First-principles data

At the r2SCAN level, an unsaturated Si bond (back bonds to two Si and one O) near SiO2/Si(001), model 3 (0.7 Å into the Si from interface 2, total charge -1, reaction: Si-H + H in a bond of the channel → bare Si + H2) (remark: one path at one site in one model; the bonds that change differ from those named; the products have a lower arrangement; the same calculation in HSE06 missed its lab check) shows a reaction energy of 0.86 eV.